DFT results

formula & symmetry & theory & result \\
\hline
In$_4$Al$_4$P$_6$SbAs & Cm, No. 8 & PET-MAD-S 1.6 (machine-learned potential) & modulus of rigidity (Hill average) 32.83 GPa; modulus of elasticity (Hill average) 84.45 GPa; largest normal-mode wavenumber at the simulation cell's Brillouin-zone center 442.9 1/cm; energy of mixing ΔE$_{mix}$ (reference states: In$_2$Al$_2$P$_3$Sb and In$_2$Al$_2$P$_3$As, both in space group R3m) 4.783 meV per atom; ν$_{VRH}$ 0.286; empirical-model Hv 4.957 GPa \\
SrAu$_2$Ge$_2$ & P4/nmm, No. 129 & PET-OMat-S (machine-learned potential) & modulus of rigidity (Hill average) 18.70 GPa; modulus of elasticity (Hill average) 51.36 GPa; elastic stiffness coefficient c$_{11}$ 94.82 GPa; elastic stiffness coefficient c$_{12}$ 39.36 GPa; elastic stiffness coefficient c$_{13}$ 61.21 GPa; elastic stiffness coefficient c$_{33}$ 107.2 GPa \\